| Crystal | Symmetry | System | Theory | Remark | Initial-state Al 2p binding-energy shift from the perfect crystal (mean over 3 atoms 2.4 Å from the defect's centre) [eV] | Initial-state Al 2p binding-energy shift from the perfect crystal (one atom 3.4 Å from the defect's centre) [eV] | Initial-state Al 2p binding-energy shift from the perfect crystal (one atom 4.7 Å from the defect's centre) [eV] |
|---|---|---|---|---|---|---|---|
| wurtzite aluminium nitride | #186 | O_N-Y_Al, net charge +1 e | r2SCAN | such values missed their lab check, which had only other elements | 1.03 | 0.41 | 0.71 |